Computed values

Compound & Space group & System & Method & Remark & Result & experiment \\
\hline
VSn2 & Fddd & - & BLYP & - & DOS near EF (about ±0.4 eV) 0.715 states/eV per atom & - \\
Al3CuNiPt & Pmm2 & - & GGA-PBEsol & - & atomic volume 15.8 Å³/atom & - \\
AgF2H & P6_3/mmc & +2.4% (0001) biaxial strain & MS1 & - & atomic volume 14.8 Å³/atom & - \\
Ga2Ni3Sc & P6_3/mmc & - & GGA-PBEsol & - & DOS near EF (about ±0.4 eV) 0.505 states/eV per atom; Voigt–Reuss–Hill shear modulus 69.77 GPa; E_Hill 181.2 GPa; elastic stiffness c11 269.3 GPa; elastic stiffness c12 122.9 GPa; elastic stiffness c13 92.54 GPa & - \\
CrH6Li3 & C2/m & - & GAM & - & heat of formation -0.05 eV/atom & - \\
GaN2Ti7 & Fm-3m & - & r²SCAN & - & compression modulus 173 GPa & - \\
Nb2Pb4Sb4TaV & I4mm & - & r²SCAN & - & ρ 10.25 g cm⁻³; mean distance to the closest neighbouring atom 2.879 angstrom; a-axis length 5.761 angstrom; cell parameter along the c axis 16.93 angstrom; Pb-site bond length averaged over the 8 nearest neighbours 2.979 angstrom & - \\
CoNi3Si8 & Cmmm & +2.25% biaxial strain in the (010) plane & r²SCAN & - & a-axis length 7.728 angstrom; lattice parameter b 10.43 angstrom; cell parameter along the c axis 3.867 angstrom; ρ 4.897 g cm⁻³; mean distance to the closest neighbouring atom 2.314 angstrom; shortest center-to-vertex distance in the Co coordination polyhedron 2.299 angstrom & - \\
Sr2Zn4Ga3Sn & P-4m2 & +1.2% biaxial strain in the (110) plane & optPBE-vdW & - & DOS near EF (about ±0.2 eV) 0.358 states/eV per atom & - \\
Cd3STe2 & Imm2 & - & LDA & - & calculated bandgap energy 0.45 eV & - \\
Bi3Co2La9Ni & P-3m1 & +1.2% uniaxial strain parallel to [1-100] & GGA-PBEsol & doubtful: the cells may differ in a second way, such as a distortion that only some of them made, so their differences needn't come from the stated change & DOS near EF (about ±0.4 eV) 0.975 states/eV per atom & - \\
N4WZr4 & I4/m & - & r²SCAN & - & heat of formation -1.57 eV/atom & - \\
CaO8SrY4 & Amm2 & +2.4% biaxial (001) strain at constant perpendicular cell length & r²SCAN & - & mean distance to the closest neighbouring atom 2.295 angstrom; shortest center-to-vertex distance in the Ca coordination polyhedron 2.328 angstrom; d_max from Ca to its first coordination shell 2.328 angstrom & - \\
AsIn3S3 & Cm & -0.75% (010) biaxial strain & MGGAC & - & calculated Eg^dir 1.476 eV & - \\
AgBi4Cu2 & R-3m & P = 1.5 GPa & r²SCAN & - & volumetric change -2.181 % & - \\
Ba3CaO6Sr2 & C2 & - & HSE & - & calculated bandgap energy 3.95 eV & - \\
CNb2Se2 & R-3m & - & PBEsol+DMFT & - & maximum dynamically screened moment of a d shell in the paramagnetic state 0.049 μB; max. d-shell μ_inst 1.671 μB; quasiparticle mass enhancement 1.054 & - \\
ZnRhCl6 & R-3 & - & SevenNet-l3i5 (machine-learned potential) & - & elastic stiffness c44 12.59 GPa; Poisson's ratio (Voigt–Reuss–Hill average) 0.304; polycrystalline longitudinal elastic wave velocity vl 3.704 km s⁻¹; vt (polycrystal) 1.965 km s⁻¹; elastic-constant Debye temperature TD 235.2 K & - \\
CaH6Si & R-3 & - & PET-MAD-S 1.6 (machine-learned potential) & - & heat of formation -0.15 eV/atom & - \\
MnFeHfGa2 & I-4m2 & - & LDA & - & lowest q = 0 optical phonon frequency ν_opt (minus sign if imaginary) 93.33 1/cm & - \\
FeCo3Ge & Cmcm & at 2 GPa & GGA-PBEsol & - & DOS near EF (about ±0.2 eV) 0.705 states/eV per atom; spin polarization P close to the Fermi level -32.59 %; maximum local spin moment 2.679 μB & - \\
Ge2IrNi4Pd & P-4m2 & - & SevenNet-l3i5 (machine-learned potential) & - & elastic stiffness c44 51.91 GPa; Poisson's ratio (Voigt–Reuss–Hill average) 0.412; polycrystalline longitudinal elastic wave velocity vl 4.505 km s⁻¹; vt (polycrystal) 1.743 km s⁻¹; elastic-constant Debye temperature TD 251.1 K & - \\
F6HfInNa & P312 & +2% (10-10) biaxial strain & BLYP & - & atomic volume 20.3 Å³/atom & - \\
Co3Ti2Zn & P-3m1 & - & SevenNet-0 (machine-learned potential) & - & compression modulus 187 GPa & - \\
C4Nb4Ti & I4/m & +1% uniaxial strain parallel to [110] & TPSS & - & DOS near EF (about ±0.2 eV) 0.477 states/eV per atom & - \\
Cd2InO6Sb & R3 & - & optPBE-vdW & - & calculated Eg^dir 0.556 eV & - \\
AsC2CuMn4 & P-6m2 & using the Mn4AuC2As cell parameters & r²SCAN & - & DOS near EF (about ±0.2 eV) 0.443 states/eV per atom; spin polarization P close to the Fermi level -15.09 %; Voigt–Reuss–Hill shear modulus 55.16 GPa; E_Hill 139.2 GPa; elastic stiffness c11 205.7 GPa; elastic stiffness c12 82.48 GPa & - \\
AlC2Hf4Se & P-6m2 & - & HSE & - & calculated bandgap energy 0.00 eV & - \\
Pb3CdS4 & P4/mmm & P4mm order & MS0 & - & calculated bandgap energy 0.30 eV & - \\
Ta2CrAg & P4/mmm & - & r²SCAN & - & atomic volume 16.3 Å³/atom & - \\
GeO8SiZr2 & I-4m2 & - & r²SCAN & - & Voigt–Reuss–Hill shear modulus 97.99 GPa; E_Hill 255.8 GPa; elastic stiffness c11 393.3 GPa; elastic stiffness c12 76.82 GPa; elastic stiffness c13 149.6 GPa & - \\
CaCO3 & R32 & - & HSE & - & ρ 2.636 g cm⁻³; mean distance to the closest neighbouring atom 1.504 angstrom; a-axis length 4.954 angstrom; cell parameter along the c axis 8.901 angstrom; Ca-site bond length averaged over the 6 nearest neighbours 2.381 angstrom & CaCO3 (phase not stated): density = 2700 kg/m³ (biological mineral) \\